DFT results

CaCu3O4 (Pm-3n) by HSE06 → maximum on-site magnetic moment 0.68 μ_B, net magnetization 0.00 T, min(E_non-FM) − E_FM -46 meV per magnetic atom